Computed values

HSE06 predicts that ordered Al0.75In0.25O (Amm2, no. 38) (remark: doubtful: the cell and its end members may not have kept one structure) has a ΔE_mix vs. I4/mmm InO and I4/mmm AlO of -15.35 meV atom⁻¹.
r2SCAN predicts that PtAu (Pmmn, no. 59) has a density of states within about 0.2 eV of the Fermi energy of 0.944 states/eV per atom, an average v_F of 3.775 10⁵ m/s, a direction-averaged ω_p of 6.065 eV, a ρ_0λ averaged over transport directions of 8.087 10⁻¹⁶ Ω m² and an E − E(CuPt-type) of 31.69 meV atom⁻¹.
r²SCAN+rVV10 predicts that Sr3Hf2TiPt6 (Cmmm, no. 65) has a calculated electronic band gap of 0.0 eV.
HSE06 gives Sr2Mg3O5 (Immm, no. 71) (+1.6% axial strain along [001] at fixed cross-section) a lowest ω_opt(Γ) (< 0 if imaginary) of -99.90 cm-1.